Computed values

Crystal; Space group; Method; Volume per atom [Å³ per atom]
Hf4Zr2CoBi2; Amm2; HSE06; 21